Mn3Si [Fm-3m] by LDA (VWN) -> electronic DOS in a window of about ±0.2 eV centered on the Fermi energy 1.674 states/eV per atom, ⟨vF⟩ 1.654 10⁵ m/s, largest atomic spin magnetic moment 0.000 μB; vs lab value: ordered moment 0.19 μB (DO3, for Mn, A,C site)
LaCu2Si2 [I4/mmm] by DFT-PBEsol -> unit cell dimension a 4.119 Å, c 9.838 Å, theoretical density 6.410 g cm⁻³, average distance from each atom to its closest neighbor 2.557 Å, min. internuclear distance 2.408 Å; vs lab value: a = 4.152, c = 9.932 Å (ThCr2Si2 type, powder, 300 K, X-ray diffraction)
YNi2B2C [I4/mmm], neutral C vacancy, 30-atom cell, from the pure elements by r2SCAN+rVV10 (remark: doubtful: it includes the strain energy of another functional's geometry) -> energy of formation 0.82 eV
Al₆As₂PSb₃ [Cm] by PBE0@PBE -> calculated band-gap energy 1.77 eV
Ag3Pt [Pm-3m] by SevenNet-l3i5 (machine-learned potential) -> Debye temperature from elastic constants 231.3 K
PdTeSe [P3m1], neutral H interstitial, 27-atom cell by DFT-PBE -> electronic DOS in a window of about ±0.4 eV centered on the Fermi energy 0.417 states/eV per atom
SnSiO₄ [Cmmm], (010) slab, 12.9 Å thick film by MS2 -> electron affinity 5.66 eV
K5NaSb2O8 [P2], N substituting for O (site 2 of 4), 12.5% N by PW91 -> net spin magnetization integrated over the cell 1 μB, largest atomic spin magnetic moment 0.898 μB
Hf3S2Se2Te2 [C2/m], sheet, 1 layer by r2SCAN+D3(BJ) -> E_vac − E_VBM 4.95 eV
SnGe₃Si₈ [Cm] by PET-OMat-S (machine-learned potential) -> E_form 0.06 eV/atom
ThOs₂Si₂ [I4/mmm], gold substitutional on osmium (Au(Os)), 1 of 10 replaced by DFT-r2SCAN -> electronic DOS in a window of about ±0.4 eV centered on the Fermi energy 0.388 states/eV per atom
D022 VAl₃ by DFT-PBEsol (remark: doubtful) -> electronic DOS in a window of about ±0.2 eV centered on the Fermi energy 0.214 states/eV per atom
Hf2TiVSi8 [Cm] by DFT-PBEsol -> calculated band-gap energy 0.00 eV
MgZnO₂ [Pmn2₁], (100) slab, 8.2 Å thick film by SevenNet-l3i5 (machine-learned potential) -> E_surf 1.10 J/m2
MgZnTe2 [P-4m2] by DFT-PBE -> highest Gamma-point phonon wavenumber of the calculated cell 263.9 cm^-1, mixing enthalpy with respect to F-43m MgTe and F-43m ZnTe 15.77 meV per atom
ZnTa₂O₆ [C2], (001) slab, 17.5 Å thick film by DFT-PBEsol -> E_vac − E_VBM 6.06 eV
Au2CoSn [P4mm] by SevenNet-l3i5 (machine-learned potential) -> average volume per atom 17.2 Å³ per atom
SrCu₂O₂ [I4₁/amd], nitrogen substitutional on oxygen (N(O)), 25% N-doped by DFT-r2SCAN -> calculated widest DOS gap near the Fermi level EF 1.352 eV, calculated HOMO-LUMO energy gap ΔEHL 0.000 eV; vs lab value: undoped SrCu2O2 (tetragonal, I41/amd): optical gap 3.3 eV (direct, approximate)
In₆Ga₆S₆TeSe₅ [P31m] by PET-OMat-S+D3(BJ) (machine-learned potential) -> bulk elastic modulus 29 GPa
SiGe [R-3m], neutral germanium-on-silicon antisite (Ge(Si)), 52-site supercell by DFT-HSE06 (remark: doubtful: the step to a band edge, which was taken from another method's bands, may not hold here) -> calculated widest DOS gap near the Fermi level EF 1.093 eV, calculated HOMO-LUMO energy gap ΔEHL 1.093 eV; vs lab value: Si0.5Ge0.5 (alloy, amorphous): optical gap 1.45 eV (film, hydrogenated a-Si,Ge:H, about 50 at.% Ge, glow discharge, Tauc plot)
TiS [P-6m2] by DFT (LDA) -> calculated band-gap energy 0.00 eV
Y₂TaNbO₈ [P2], neutral niobium-on-yttrium antisite (Nb(Y)) (site 2 of 2), 24-site supercell by DFT-PBEsol -> calculated widest DOS gap near the Fermi level EF 3.208 eV, calculated HOMO-LUMO energy gap ΔEHL 0.000 eV
HfTi3O8 [I-42m] by DFT-PBEsol -> average volume per atom 10.1 Å³ per atom
RuNi, thin film exposing the (101) face, around 8 Å thick, {111} surface in the parent cubic setting, substitutional Al on the outermost Ni sites by PBE+SOC -> electronic DOS in a window of about ±0.2 eV centered on the Fermi energy 1.240 states/eV per atom